formula	system	method	work function φ [eV]
CsCl-type MgY	(110) face, slab thickness = 8.1 Å	DFT (PBE)	3.56